We ran SevenNet-0 (machine-learned potential) on tetragonal SnSr$_{4}$P (space group No. 123) and found that its frequency of the lowest Γ-point optical mode (negative values denote imaginary frequencies) is 38.80 cm-1.
We ran r2SCAN on PbNbO3 (space group Pm-3m) and found that its electronic DOS in a window of about ±0.4 eV centered on the Fermi energy is 0.402 states/eV per atom.
When monoclinic Sc$_{3}$SeTe$_{2}$ (space group No. 12) is calculated with HSE06, the calculated band gap is 0.00 eV.
When monoclinic Nb$_{2}$ScO$_{6}$ (001) (space group No. 14) (8.5-Å-thick slab) is calculated with SevenNet-l3i5 (machine-learned potential), the surface energy σ is 0.77 J/m^2.